First-principles data

Compound & Symmetry & System & Method & Remark & Result & expt. \\
\hline
Cd2HgZnS4 & Cm & - & r²SCAN0 & - & calculated smallest valence-to-conduction band gap at the same k-point 2.571 eV & - \\
Ba$_3$In$_2$O$_6$ & I4/mmm, No. 139 & - & HSE & - & calculated smallest valence-to-conduction band gap at the same k-point 2.818 eV; median ħω of optical transitions 9.222 eV & - \\
ordered Si$_{0.375}$Ge$_{0.625}$O$_2$ & P1, No. 1 & under an applied pressure of 3 GPa & GGA-PBEsol & - & calculated smallest valence-to-conduction band gap at the same k-point 4.089 eV & - \\
Sn$_3$Ge$_3$Se$_5$Te & P4mm, No. 99 & - & HSE & - & calculated smallest valence-to-conduction band gap at the same k-point 0.545 eV & - \\
PbGeSi4N8 & I-4 & +4.5% shear strain between [100] and [001] & AM05 & - & calculated smallest valence-to-conduction band gap at the same k-point 2.161 eV & - \\
CaAl$_2$ZrO$_6$ & P4/mmm, No. 123 & - & HSEsol & - & calculated smallest valence-to-conduction band gap at the same k-point 3.872 eV & - \\
SrGaSiH & P3m1, No. 156 & - & GW (G0W0 from HSE06) & - & calculated smallest valence-to-conduction band gap at the same k-point 1.877 eV & - \\
ScPb2TaO6 & P4/mbm & -3% uniaxial strain along [100], other dimensions held & sX-LDA & - & calculated smallest valence-to-conduction band gap at the same k-point 2.308 eV & - \\
C$_4$H$_8$N$_2$O$_2$Se & P-1, No. 2 & (010) biaxial strain, ε = +0.5% & r²SCAN+D3(BJ)-ATM & - & calculated smallest valence-to-conduction band gap at the same k-point 2.701 eV & - \\
C$_6$Cl$_4$BrNO & P2$_1$, No. 4 & - & r²SCAN+D3(BJ)-ATM & - & calculated smallest valence-to-conduction band gap at the same k-point 1.153 eV & - \\
Ag$_3$AuHg$_2$O$_8$ & P-1, No. 2 & ε_[100] = +1%, uniaxial & BEEF-vdW & - & calculated smallest valence-to-conduction band gap at the same k-point 0.881 eV & - \\
C$_8$H$_7$NO$_2$ & P2$_1$, No. 4 & under an applied pressure of 1 GPa & AK13 & - & calculated smallest valence-to-conduction band gap at the same k-point 3.034 eV & - \\
BaCrO4 & I41/a & -1.5% uniaxial strain along [100] & HSE & - & calculated smallest valence-to-conduction band gap at the same k-point 3.952 eV & unstrained BaCrO4 (Pnma): band gap = 2.63 eV \\
scandium phosphate (ScPO$_4$) & P6$_2$22, No. 180 & - & GW (G0W0 from HSE06) & - & calculated smallest valence-to-conduction band gap at the same k-point 8.192 eV & - \\
C$_{48}$H$_{20}$Cl$_4$ & P-1, No. 2 & under an applied pressure of 4 GPa & r²SCAN+D3(BJ) & - & calculated smallest valence-to-conduction band gap at the same k-point 2.114 eV & - \\
SnPbCd2Br4I4 & P-1 & - & B3LYP & - & calculated smallest valence-to-conduction band gap at the same k-point 3.609 eV & - \\
Cs$_2$MgH$_4$ & I4/mmm, No. 139 & - & TASK & - & calculated smallest valence-to-conduction band gap at the same k-point 5.533 eV & - \\
perovskite rubidium calcium hydride & - & (001) biaxial strain, ε = +2.4% & evGW@r²SCAN & - & calculated smallest valence-to-conduction band gap at the same k-point 7.408 eV & - \\
SNF & P-421c & at 3 GPa & vdW-DF2 & - & calculated smallest valence-to-conduction band gap at the same k-point 2.648 eV & - \\
TaSbO$_5$ & Pmc2$_1$, No. 26 & - & GGA-PBEsol & - & calculated smallest valence-to-conduction band gap at the same k-point 0.756 eV & - \\
KAu$_2$PO$_4$ & I-42m, No. 121 & - & HSE & doubtful & calculated smallest valence-to-conduction band gap at the same k-point 1.834 eV & - \\
C$_4$H$_{10}$N$_2$O$_4$ & Pccn, No. 56 & (010) biaxial strain, ε = +2% & MS0 & - & calculated smallest valence-to-conduction band gap at the same k-point 5.766 eV & - \\
ZrHf3Se8 & R-3m & - & HSE & - & calculated smallest valence-to-conduction band gap at the same k-point 1.003 eV & - \\
MgCdZnHgTe$_4$ & Pmm2, No. 25 & ε_[010] = -2%, uniaxial & GGA-PBEsol & - & calculated smallest valence-to-conduction band gap at the same k-point 0.607 eV & - \\
Tl$_2$BaPb$_2$Te$_4$ & C2/m, No. 12 & - & HSE & - & calculated smallest valence-to-conduction band gap at the same k-point 1.186 eV & - \\
In$_7$GaSe$_4$S$_4$ & P3m1, No. 156 & under biaxial strain of +3% in the (0001) plane, other dimensions fixed & HSE06+D3(BJ) & - & calculated smallest valence-to-conduction band gap at the same k-point 0.995 eV & - \\
CaZrN$_2$ & I4$_1$/amd, No. 141 & - & HSE & - & calculated smallest valence-to-conduction band gap at the same k-point 0.934 eV & - \\
barium dititanate (BaTi$_2$O$_5$) & Pnma, No. 62 & ε_[010] = +1.6%, uniaxial & GGA-PBEsol & - & calculated smallest valence-to-conduction band gap at the same k-point 2.910 eV & - \\
CsY2TlTe4 & P-6m2 & - & GGA-PBEsol & - & calculated smallest valence-to-conduction band gap at the same k-point 1.695 eV & - \\
Sc2Se3 & Pnma & - & r²SCAN & - & calculated smallest valence-to-conduction band gap at the same k-point 0.468 eV & Sc2Se3 (Fddd): band gap = 2.13 eV \\
AlNF & C2/m, No. 12 & constrained to the InNF lattice & HSE & - & calculated smallest valence-to-conduction band gap at the same k-point 2.143 eV; m$_h$* (harmonic average over directions) 0.840 m_e & - \\
GaBNP & C2/m, No. 12 & - & rev-vdW-DF2 & - & calculated smallest valence-to-conduction band gap at the same k-point 1.746 eV & - \\